A W_i center in zinc-blende gallium arsenide (charge +1, spin 1/2, about C3v symmetry, nucleus: W with 4 Ga at 2.57 to 2.74 Å and 6 As at 2.78 to 2.89 Å, part of the defect and with the most spin) was studied in PBEsol on HSE06 geometries (remark: transition-metal guests' couplings missed their lab check; the orbital term is left out, and may be large; the isotropic part lacks core polarization), where its axial ¹⁸³W hyperfine coupling b (A∥ = a + 2b) equals 16.9 MHz.

Within PBEsol on HSE06 geometries, the W_Hf–S_O center in monoclinic hafnium oxide (charge +1, spin 1/2, on the O site with 4 Hf at a mean 2.20 Å, about C1 symmetry, nucleus: W with 6 O at 1.86 to 2.37 Å and 1 S at 2.27 Å, part of the defect and with the most spin) (remark: transition-metal guests' couplings missed their lab check; the orbital term is left out, and may be large; the isotropic part lacks core polarization) is found to have an axial ¹⁸³W hyperfine coupling b (A∥ = a + 2b) of 32.4 MHz.

Within DD-PBE0 on HSE06 geometries, the W_Hf–Al_Hf center in HZO (space group No. 7) (polar orthorhombic phase, Hf and Zr in alternate (001) planes, charge 0, spin 1/2, about C1 symmetry, nucleus: W with 7 O at 1.89 to 2.29 Å, part of the defect and with the most spin) (remark: transition-metal guests' couplings missed their lab check; the orbital term is left out, and may be large; the isotropic part lacks core polarization) is found to have an axial ¹⁸³W hyperfine coupling b (A∥ = a + 2b) of -35.6 MHz.